Simulation summary

When a C atom (in C6H16HfN2; bonded to 3 H and N; one of 2 alike) of the adsorbed product of the step O-H* + O-Hf(NEtMe)3* → (O)2Hf(NEtMe)2* + HNEtMe (earlier: Hf(NEtMe)4 binds at O-H and loses NEtMe as HNEtMe) on OH-terminated amorphous HfO$_{2}$ (6.7 OH nm⁻²) (coverage 0.84 per nm²) is calculated with r²SCAN on r²SCAN+rVV10 geometries (remark: one small patch, and a learned potential made the glass; the product may have lower forms), the ground-state Bader charge of C is 0.46 e, the Bader charge on core-ionised C, counting the hole's positive charge is -0.74 e, the Bader electron gain ΔN of the adsorbate in response to core ionization (overestimates the transferred charge) is 0.13 and the initial-state C 1s CLS range over like atoms (max − min) is 0.15 eV.
When the band of the scissor of NH2 bonded to Si (one mode per cell) at the reacting site after the step N-H* + HfCl4 → N-HfCl3* + HCl on β-Si3N4(0001) with 6.0 NH2 and 6.0 NH per nm² (1.5 nm² cell) is calculated with r²SCAN+rVV10 (remark: not checked against measurements; the product may have lower forms), the out-of-plane IR intensity per cell is 25 km/mol.
We ran transition-state theory on rev-vdW-DF2//r²SCAN+rVV10 on the etch step Cl2(g) → Cl (held as an anion, near the surface but with no covalent bond to it) + Cl (on the site's own Si and its neighbour Si), with the surface's Si-Si (the named bond) parted (the first reaction of Cl2 near the Si-Si dimer bond of (*Si)2(*SiCl)SiCl; biaxially strained by -2%) on dimerized Si(100)-(2×1) with one terminal Si-Cl bond per dimer atom (1.14 nm² cell) (remark: r2SCAN+rVV10 missed its lab check on barriers; another bond may react more easily) and found that its log10(r/s⁻¹) for barrier crossing per vacant site from the gas at 1 Torr and 25 °C is -5.3, its log10(r/s⁻¹) for barrier crossing per vacant site from the gas at 1 Torr and 250 °C is -2.0, its log10(r/s⁻¹) for barrier crossing per vacant site from the gas at 1 Torr and 600 °C is -0.1, its log10(k/s⁻¹) for barrier crossing from the adsorbed state at 25 °C is 1.7 and its log10(k/s⁻¹) for barrier crossing from the adsorbed state at 250 °C is 5.9.
When the ligand transfer F* + B(CH3)3 → CH3* + BF(CH3)2, which hands CH3 to a top Ga atom (originally bonded to 5 F) on (01$\bar{1}$2) GaF$_{3}$ at the fivefold site (2.01 nm² cell) is calculated with ωB97M-V//r²SCAN+rVV10 (remark: not checked against measurements), the ΔE of the deepest bound state found vs. the separated reactants is -1.53 eV and the ΔE$_{rxn}$ from the most strongly bound state found to the separated products is 1.45 eV.
When a defect pair of a magnesium substitutional and a silicon substitutional (Mg$_{\mathrm{C}}$–Si$_{\mathrm{C}}$) in diamond (C) (charge -1, spin 1/2, about Cs symmetry, nucleus: Mg with 9 C at 1.80 to 2.22 Å and 1 Si at 2.22 Å, part of the defect, 1.8 Å from the atom with the most spin) is calculated with DD-PBE0 on HSE06 geometries (remark: the isotropic part lacks core polarization), the isotropic HFCC of magnesium-25 is 4.34 MHz and the axial component b of the ²⁵Mg hyperfine tensor (A$_{∥}$ = A$_{iso}$ + 2b) is -2.11 MHz.
We ran r2SCAN on an O vacancy with added H near the Si$_{4}$O$_{5}$N$_{2}$/Si(001) interface (1.5 Å into the amorphous Si4O5N2 from interface 1) (remark: one site in one model; the passivant doesn't stay bonded at the defect; its rebonding leaves an atom further out short of a bond; not checked against measurements) and found that its E$_{b}$(H) at constant q = 0 (vs. free H atom, E$_{b}$ > 0 means bound) is 1.31 eV.
We ran LC-ωPBE-D3(BJ)/SMD//B3LYP-D4 on the aqueous reaction with reactants Si(OH)$_{2}$(CH$_{3}$)(OSiH$_{3}$) and S(O)$_{2}$(OH)(OOH) and products Si(OH)$_{2}$(OCH$_{3}$)(OSiH$_{3}$) and H$_{2}$SO$_{4}$ (undissociated molecules at 1 mol/L in pure water, no explicit solvent) (remark: checked against only a few measurements) and found that its ΔG at 25 °C is -351.8 kJ mol⁻¹.
When a Cl atom (in Cl4Ta; bonded to Ta, and to Co of the surface; one of 2 alike) of the adsorbed product of the step TaCl5 → TaCl4* + Cl* on Co(0001) (clean surface) (coverage 1.19 per nm²) is calculated with PBEsol ΔSCF on r²SCAN+rVV10 geometries (remark: its lab check passed, but had no case like this; the product may have lower forms), the Cl 2p3/2 BE (vs. E$_{F}$, one-point calibration to experiment) is 198.77 eV.
When the band of the Mo-O stretch of O bonded to Mo (one mode per cell) at the reacting site after the step O-MoOCl3* + H2S → O-MoOCl2(SH)* + HCl (earlier: MoOCl4 binds at O-H and loses Cl as HCl) on (101)-oriented alpha-cristobalite SiO$_{2}$ with 4.9 Q3 Si-OH surface sites per nm² (1.6 nm² cell) is calculated with r²SCAN+rVV10 (remark: the product may have lower forms), the average length of the stretching bonds is 1.658 angstrom and the bond-parallel Cartesian force constant k$_{∥}$ between the two bonded atoms is 54.1 eV/Å².
We ran r²SCAN+rVV10 on the reaction Cr* + 3 F* + 3 Hhfac(g) → Cr vacancy + Cr(hfac)3(g) + 3 HF(g) at a top Cr atom (originally bonded to 5 F) on (01$\bar{1}$2) CrF$_{3}$ at the fivefold site (1.27 nm² cell) (remark: this method missed its lab check on which materials etch; includes a rearrangement of the surface) and found that its ΔE$_{rxn}$ per atom removed (overall reaction) is 3.40 eV.
We ran PBEsol + non-self-consistent spin-orbit coupling on rescaled r²SCAN geometries on a freestanding 1.68 nm thick membrane with (100) surface orientation, made of PdSi (No. 62) (24 atomic layers, both faces Si-terminated and cut 0.97 Å above the next Pd layer, 300 K, current along [001]) (remark: not checked against measurements) and found that its ballistic electrical conductance per unit transverse length is 7.74 G₀/nm, its area-specific ballistic conductance G$_{bal}$/A is 0.360 ×10¹⁵ S/m², its ballistic conductance per area normalized to the bulk value is 0.779 and its relative conductivity σ/σ$_{bulk}$ (constant-τ approximation, same τ for both) is 0.438.
We ran r²SCAN+rVV10 on the reaction O-H* + Ga(NEt2)3 → O-Ga(NEt2)2* + HNEt2 (first ligand exchange) on (010)-oriented β-Ga$_{2}$O$_{3}$ with a hydroxylated surface, 5.8 terminal and 5.8 bridge-bonded OH per nm² (1.37 nm² cell) (remark: other bonds change too) and found that its ZPE contribution to the overall reaction energy, with reactants and products both at infinite separation is 0.03 eV.
When the RuCl2(CO)3* → RuCl(CO)3* + Cl* elementary reaction on Al-terminated RuAl ((100) facet) with an Cl precoverage of 3.7 per nm² (in-plane cell area 1.07 nm²) is calculated with r²SCAN+rVV10//rev-vdW-DF2 (remark: the same calculation in rev-vdW-DF2 missed its lab check on clean surfaces' barriers; the barrier may be too high, as the path starts above the reactants' lowest state; the search may have missed a lower arrangement of the layer), the forward activation barrier from the adsorbed reactant is 0.99 eV and the transition-state energy relative to the gas-phase reactant is -3.34 eV.
We ran RPBE//rev-vdW-DF2 on the reaction Ir(cod)(Cp)* → Ir(Cp)* + cod* on Ir(211) precovered with 7.7 CO per nm² (1.82 nm² cell, cod: 1,5-cyclooctadiene) (remark: the barrier may be too high, as the path starts above the reactants' lowest state; no saddle was found on the path) and found that its maximum energy along the proposed reaction path, relative to the gas-phase reactant is 8.45 eV.
We ran PBEsol on HSE06 geometries on a defect pair of carbon-site fluorine and silicon-site magnesium (F$_{\mathrm{C}}$–Mg$_{\mathrm{Si}}$) in 4H-SiC (4H polytype, charge 0, spin 1/2, on the hexagonal site of C and the quasi-cubic site of Si, about C1 symmetry, nucleus: Si with 3 C at 1.85 to 1.86 Å, with the most spin) (remark: this charge is never the stable one; the isotropic part lacks core polarization) and found that its A$_{iso}$(²⁹Si) is -245 MHz and its axial spin-dipolar term b of the ²⁹Si A-tensor (A∥ = a$_{iso}$ + 2b) is -51.2 MHz.
We ran PBEsol on indium atoms randomly occupying silicon lattice sites in NiSi (No. 62) (3.1 per 100 lattice sites, or 6% of the Si sites) and found that its root-mean-square displacement of atoms from their ideal lattice positions is 0.10 angstrom and its largest principal strain against the equal-volume perfect lattice in any cell, good to 2 points is 1.3 %.
When Lu/F co-substituted rutile TiO$_{2}$ (1 Ti-site Lu and 1 O-site F per 16 f.u.) (lowest arrangement found, stress-free, space group Cm, the ideal rutile cell's axes a ≤ b) is calculated with PBEsol on r²SCAN+rVV10 geometries (remark: not checked against measurements; the rutile cell can't hold a distortion that may lower it), the average a-axis dynamical effective charge of titanium is 6.03 e, the mean Born effective charge Z*$_{bb}$ of Ti is 6.03 e, the average c-axis Born charge of titanium is 7.40 e, the average a-axis dynamical effective charge of lutetium is 4.38 e, the mean Born effective charge Z*$_{bb}$ of Lu is 4.38 e and the average c-axis Born charge of lutetium is 4.84 e.
We ran r2SCAN on the fcc Rh(111) / 4 atomic planes of bcc Nb(110) / fcc Rh(111) junction (listed from the bottom up, matched at 11:9:11 surface cells, strained by up to 0.4%, each crystal's close-packed rows turned from the last one's by 5° then 5°, the two leads aligned) (remark: an idealized interface) and found that its interlayer distance between the lower Rh and Nb is 2.23 angstrom and its shortest distance from atoms of the lower Rh slab to atoms of the Nb layer is 2.62 angstrom.
When a defect pair of aluminum-site silicon and a nitrogen vacancy defect (Si$_{\mathrm{Al}}$–Vac$_{\mathrm{N}}$) in AlN (net spin 0 μB at charge -2 and 1 μB at charge -3) is calculated with HISS (remark: one charge is never the lowest (negative U)), the mass-weighted atomic displacement between the relaxed -2 and -3 charge states is 4.03 amu^½ Å and the ΔR$_{max}$ between charge states -2 and -3 is 0.74 angstrom.
When polar orthorhombic (Pca21) Hf0.5Zr0.5O2 with Sc on 6.25% of the cation sites and Cl on 3.12% of the anion sites (stress-free, one quasi-random Hf15Zr15Sc2O62Cl2 cell, lowest unconstrained path found for polarization reversal in 32 formula units) is calculated with HSE06 on r²SCAN+rVV10 geometries (remark: not checked against measurements), the energy barrier for polarization reversal is 51.6 meV per formula unit.
When an O atom (neighbours Ga at 1.92 Å (which has 3 O), In at 2.13 Å (6 O), In at 2.16 Å (5 O); 3.0 Å from the defect) at an O vacancy (charge 0; the missing O was bonded to 3 In and 1 Ga; nearest metals Ga at 1.4 Å, In at 1.8 Å, In at 2.3 Å, In at 2.9 Å and Ga at 3.7 Å) in a-InGaZnO (In:Ga:Zn = 3:2:1) is calculated with LAK with a full core hole on r²SCAN geometries (remark: such values missed their lab check; a learned potential made the glass; the structure isn't a minimum in HSE06), the E$_{onset}$(with defect) − E$_{onset}$(without defect) for the same atom's O K-edge absorption is -0.59 eV and the O K-edge absorption centroid shift relative to the same atom without the defect is 0.23 eV.
We ran TASK on r²SCAN geometries on F-doped cubic SrTiO$_{3}$ (Pm-3m) with 2.08% of the O sites substituted (1.0×10²¹ cm⁻³) (periodic array of neutral dopants, at the undoped r2SCAN lattice, no spin-orbit coupling) (remark: not checked against measurements; forms that distort the whole host were lower) and found that its rms electron–defect scattering matrix element of the dopant multiplied by supercell volume Ω, for q = 0.80 Å⁻¹ at 0.09 eV from the conduction band edge is 3 eV Å³.
We ran HISS on chlorine substituting for oxygen in amorphous indium gallium oxide with In:Ga = 1:1 (at an O site originally bonded to Ga at 1.88 Å, Ga at 1.90 Å, In at 2.18 Å) (remark: a learned potential made the glass; not checked against measurements; one site in one model; one of its charges may have a lower form; may include the glass's own relaxation) and found that its (1+/1-) level's depth below the conduction band minimum is -0.38 eV.
When Co on Ti's site in rutile TiO2 (P42/mnm) (charge -1, spin 2, about D2h symmetry, nucleus: Ti with 6 O at 1.90 to 1.99 Å, 2.93 Å from the atom with the most spin, mean of 2 alike) is calculated with HSE06 (remark: not checked against measurements; the ground state is unsure; the sign means little, as η is near 1), the nuclear quadrupole coupling constant C$_{Q}$ of ⁴⁷Ti is 17.6 MHz and the η$_{Q}$ is 0.92.
We ran harmonic transition-state theory on RPBE//rev-vdW-DF2 on the reaction Al(C2H5)3* → Al(C2H5)2* + C2H5* on Al/Sc-terminated Al3Sc(111) precovered with 2.5 acac per nm² (2.03 nm² cell, acac: acetylacetonate) (remark: the layer rearranges into a higher form than its reference, and a lower one may exist; any barrier to entering the layer is left out; may be too fast, as any rise to the separated fragments isn't counted) and found that its base-10 logarithm of the reaction probability per incident gas molecule at 300 °C, if not blocked by the layer is -25.6.
We ran G0W0@ωB97X-D3(BJ)//ωB97X-D3(BJ) on gaseous V(O)H (name: hydridooxovanadium) (remark: not checked against measurements) and found that its E$_{B}$ of occupied level 7 (numbered from the HOMO, degenerate levels grouped) is 12.5 eV, its E$_{B}$ of occupied level 8 (numbered from the HOMO, degenerate levels grouped) is 27.2 eV and its E$_{B}$ of occupied level 9 (numbered from the HOMO, degenerate levels grouped) is 27.8 eV.
When a defect pair of oxygen-site chlorine and zirconium-site strontium (Cl$_{\mathrm{O}}$–Sr$_{\mathrm{Zr}}$) in monoclinic ZrO$_{2}$ (No. 14) (charge -2, spin 1/2, on the O site with 3 Zr at a mean 2.09 Å, about C1 symmetry, nucleus: Zr with 7 O at 2.06 to 2.30 Å, 3.09 Å from the atom with the most spin) is calculated with DD-PBE0 on HSE06 geometries (remark: hardly checked against measurements for such a metal; the orbital term is left out, and may be large; the isotropic part lacks core polarization), the b(⁹¹Zr) (axial hf coupling, A∥ = a + 2b) is -7.50 MHz.
When RuCl3F + HF → RuCl2F2 + HCl (gas-phase protonolysis) is calculated with ωB97X-D3(BJ) (remark: a ground state's spin is unsure), the entropy change of the reaction at 298 K and 1 bar is 13.5 J/(mol K) and the ZPE contribution to the enthalpy of reaction is -4.0 kJ mol⁻¹.
When the reaction Ru(CH2CHCH2)2(cod)* → Ru(cyclo[CCH2CH2CHCHCH2CH2CH])(CH2CHCH2)2* + H* on Ru(0001) precovered with 7.5 CO per nm² (1.59 nm² cell, cod: 1,5-cyclooctadiene) is calculated with rev-vdW-DF2 (remark: this method missed its lab check on clean surfaces' barriers; the barrier may be too high, as the path starts above the reactants' lowest state), the forward activation barrier from the adsorbed reactant is 1.56 eV.
We ran HSE06 on a defect pair of lanthanum-site germanium and lanthanum-site germanium (Ge$_{\mathrm{La}}$–Ge$_{\mathrm{La}}$) in hexagonal La$_{2}$O$_{3}$ (No. 164) (in its lowest form at each charge) (remark: not checked against measurements) and found that its hydrostatic strain-induced shift in formation energy for charge state q = 0 at ΔV/V = -1.5% is -57 meV, its hydrostatic strain-induced shift in formation energy for charge state q = 0 at ΔV/V = +1.5% is 25 meV, its formation energy at -2% (001) biaxial strain relative to the unstrained crystal, q = 0 is -714 meV, its formation energy at +2% (001) biaxial strain relative to the unstrained crystal, q = 0 is 439 meV, its ΔE$_{form}$ (-1% strain, uniaxial stress ∥ [100], q = 0, most stable orientation) is -65 meV and its ΔE$_{form}$ (+1% strain, uniaxial stress ∥ [100], q = 0, most stable orientation) is 11 meV.
We ran r²SCAN+rVV10 on a chlorine interstitial defect (Cl$_{\mathrm{i}}$) in galena (PbS) (No. 225) and found that its Cl–Pb nearest-neighbour bond length for charge -1 is 2.76 angstrom.
We ran HSE06 on r²SCAN geometries on a Ga atom (bonded to 4 O at 1.84 to 1.92 Å) in amorphous InGaZnO4 (cooled at 3 K/ps) (defect-free, quenched sample 6) (remark: such values missed their lab check; a learned potential made the glass) and found that its C_Q(⁷¹Ga) is 12.2 MHz.